With PET-OMat-S (machine-learned potential), we obtain for a neutral Zn vacancy (site 1 of 2) in Ca5Zn2Sb in Fmmm (32-atom cell, from the pure elements) a formation energy of 0.83 eV.
With SevenNet-0 (machine-learned potential), we obtain for a neutral In vacancy (site 8 of 8) in In8P3As4Sb in R3m (48-atom cell, from the pure elements) a formation energy of 2.82 eV.
With optB88-vdW, we obtain for a neutral Ar interstitial in Zr3SnTe8 in P63mc (24-atom cell, from the pure elements) (remark: doubtful: it includes the strain energy of another functional's geometry) a formation energy of 1.58 eV.
Calculations on a neutral Pd vacancy (site 4 of 5) in palladium gold antimonide Pd12Au3Sb in No. 123 (32-atom simulation cell, with respect to the elemental phases) with SevenNet-l3i5 (machine-learned potential) yield a formation energy of 0.98 eV.
With HSE06 hybrid DFT, we obtain for a neutral Pt vacancy in platinum tin sulfide PtSnS in No. 29 (24-atom simulation cell, with respect to the elemental phases) (remark: doubtful: it includes the strain energy of another functional's geometry) a formation energy of 3.36 eV.
With PET-OMat-S (machine-learned potential), we obtain for a neutral Cs vacancy in CsGaSe2 in C2/c (32-atom cell, from the pure elements) a formation energy of 2.67 eV.
Calculations on a neutral Al-on-Ru antisite (next to 6 Al and 2 Ti) in TiRu6Al5 in I4/mmm (24-atom cell, from the pure elements) with LAK (remark: doubtful: it includes the strain energy of another functional's geometry) yield a formation energy of -0.05 eV.
With r2SCAN meta-GGA, we obtain for neutral Pb on the S site in Pb2Cs2STe2 in No. 12 (28-atom simulation cell, with respect to the elemental phases) a formation energy of 3.20 eV.